Simulation summary

When VSiC2 (#156) (on the lattice of NbSiC2) is calculated with PBE, the electronic density of states near the Fermi level (within about 0.4 eV) is 0.543 states/eV per atom, the spin polarisation in the vicinity of the Fermi level is 23.15 % and the max. atomic spin moment ms is 0.719 μB.
We ran TPSS on WTi3O8 (#10) (at 2.5 GPa) and found that its electronic density of states near the Fermi level (within about 0.4 eV) is 0.387 states/eV per atom.
When TaNbCN (#174) is calculated with r²SCAN, the electronic density of states near the Fermi level (within about 0.4 eV) is 0.331 states/eV per atom.
When La2Ag3Cu3Al4 (Amm2) is calculated with PBE, the electronic density of states near the Fermi level (within about 0.4 eV) is 0.456 states/eV per atom.
We ran WC on TiVSi2 (#25) (+2.4% biaxial strain in the (010) plane) and found that its electronic density of states near the Fermi level (within about 0.4 eV) is 0.717 states/eV per atom.
We ran AM05 on ZrTa2C3 (#164) (+3.6% biaxial strain in the (0001) plane) and found that its electronic density of states near the Fermi level (within about 0.4 eV) is 0.288 states/eV per atom.
We ran r²SCAN on L12 MnPt3 (no spin) and found that its electronic density of states near the Fermi level (within about 0.4 eV) is 1.812 states/eV per atom.
When diamond-cubic Ge (#227) is calculated with GFN1-xTB (tight binding), the electronic density of states near the Fermi level (within about 0.4 eV) is 0.063 states/eV per atom.
When Fe3SSe2 (#164) is calculated with PBE, the electronic density of states near the Fermi level (within about 0.4 eV) is 1.095 states/eV per atom, the spin polarisation in the vicinity of the Fermi level is -47.50 %, the max. atomic spin moment ms is 2.945 μB and the energy relative to the ordered P-6m2 structure is -1.197 meV/atom.
We ran PBE on Ta2MoCo9 (#160) (+1.6% biaxial strain in the (0001) plane) and found that its electronic density of states near the Fermi level (within about 0.4 eV) is 0.985 states/eV per atom.
We ran LDA on Pt3Co5Si8 (#8) and found that its electronic density of states near the Fermi level (within about 0.4 eV) is 0.310 states/eV per atom.
We ran PBEsol on CoNiSi4 (#12) (-1.5% biaxial strain in the (001) plane) and found that its electronic density of states near the Fermi level (within about 0.4 eV) is 0.174 states/eV per atom, its elastic strain energy is 5.201 meV/atom and its average in-plane stress (σxx + σyy)/2 (tensile > 0) is -4.480 GPa.
We ran rev-vdW-DF2 on TaMo2ReS8 (#10) (at 3 GPa) and found that its electronic density of states near the Fermi level (within about 0.4 eV) is 0.491 states/eV per atom.
When W2Re2Se7Te (Pm) (+3% uniaxial strain along [100], other dimensions held) is calculated with PBE+D3(BJ), the electronic density of states near the Fermi level (within about 0.4 eV) is 0.170 states/eV per atom, the elastic strain energy is 8.914 meV/atom and the axial stress under uniaxial loading (tensile positive) is 4.699 GPa.
We ran PBE on NbTi3O8 (#12) (-1.2% biaxial strain in the (001) plane) (remark: doubtful: the average over energy may be far from the value at the Fermi level itself, and can even change the other way) and found that its electronic density of states near the Fermi level (within about 0.4 eV) is 0.356 states/eV per atom.
We ran GFN1-xTB (tight binding) on NbMo3S8 (Imm2) (+0.8% biaxial strain in the (010) plane) and found that its electronic density of states near the Fermi level (within about 0.4 eV) is 0.316 states/eV per atom, its elastic strain energy is 1.356 meV/atom and its average in-plane stress (σxx + σyy)/2 (tensile > 0) is 1.366 GPa.
We ran WC on WMo2N3 (#194) (-0.8% biaxial strain in the (0001) plane) and found that its electronic density of states near the Fermi level (within about 0.4 eV) is 0.455 states/eV per atom.
We ran PBEsol on HfTa5N6 (#187) and found that its electronic density of states near the Fermi level (within about 0.4 eV) is 0.201 states/eV per atom.
We ran PBE on AuCu5Sn6 (#12) and found that its electronic density of states near the Fermi level (within about 0.4 eV) is 0.385 states/eV per atom.
When Cu3Au-type ScPt3 is calculated with PBEsol, the electronic density of states near the Fermi level (within about 0.4 eV) is 0.607 states/eV per atom.
When HfZrTi2Ge4Si4 (#5) (-1.2% uniaxial strain along [100]) is calculated with PBEsol, the electronic density of states near the Fermi level (within about 0.4 eV) is 0.332 states/eV per atom, the elastic strain energy is 2.539 meV/atom and the axial stress under uniaxial loading (tensile positive) is -4.121 GPa.
When FeNiB (#8) is calculated with r²SCAN, the electronic density of states near the Fermi level (within about 0.4 eV) is 0.528 states/eV per atom, the spin polarisation in the vicinity of the Fermi level is -45.72 % and the max. atomic spin moment ms is 2.603 μB.
We ran PBE on Cd3SnTe4 (#74) and found that its electronic density of states near the Fermi level (within about 0.4 eV) is 0.250 states/eV per atom.
When SrLiSn (P63/mmc) (+1.5% biaxial strain in the (0001) plane) is calculated with LDA (remark: doubtful), the electronic density of states near the Fermi level (within about 0.4 eV) is 0.210 states/eV per atom.
We ran LDA on Ge3Si3C (#8) (+2% uniaxial strain along [001]) and found that its electronic density of states near the Fermi level (within about 0.4 eV) is 0.077 states/eV per atom.
When YGdCuO4 (#63) (on the lattice of LaGdCuO4) is calculated with PBEsol, the electronic density of states near the Fermi level (within about 0.4 eV) is 0.124 states/eV per atom, the spin polarisation in the vicinity of the Fermi level is 5.46 % and the max. atomic spin moment ms is 6.793 μB.
When C5Si7 (#156) is calculated with optB88-vdW, the electronic density of states near the Fermi level (within about 0.4 eV) is 0.253 states/eV per atom.
We ran PBE on PtMn (P4/mmm) (remark: doubtful: the run may have ended in a false, metastable or unconverged electronic or spin state) and found that its electronic density of states near the Fermi level (within about 0.4 eV) is 0.587 states/eV per atom and its max. atomic spin moment ms is 3.374 μB. In the lab, it shows an ordered moment of 4.3 μB (for Mn, atomically ordered).
We ran LDA on HfTi2WO8 (#44) and found that its electronic density of states near the Fermi level (within about 0.4 eV) is 0.537 states/eV per atom, its spin polarisation in the vicinity of the Fermi level is 15.25 % and its max. atomic spin moment ms is 0.327 μB.
When Ti3VO8 (#12) (+3% uniaxial strain along [010]) is calculated with WC (remark: doubtful), the electronic density of states near the Fermi level (within about 0.4 eV) is 0.279 states/eV per atom and the spin polarisation in the vicinity of the Fermi level is 88.53 %.
When Zr4Ti2NbN7 (R-3m) (+1% biaxial strain in the (0001) plane, other dimensions held) is calculated with PBE, the electronic density of states near the Fermi level (within about 0.4 eV) is 0.410 states/eV per atom, the elastic strain energy is 3.868 meV/atom and the average in-plane stress (σxx + σyy)/2 (tensile > 0) is 5.600 GPa.
When Hf3ZrTa2N6 (#5) (+1.2% uniaxial strain along [001]) is calculated with PBE, the electronic density of states near the Fermi level (within about 0.4 eV) is 0.345 states/eV per atom, the elastic strain energy is 1.844 meV/atom and the axial stress under uniaxial loading (tensile positive) is 4.169 GPa.